Computed values

- hexagonal Y3O2NS [P63mc, no. 186]: DFT (r2SCAN) volume per atom 17 Å³/atom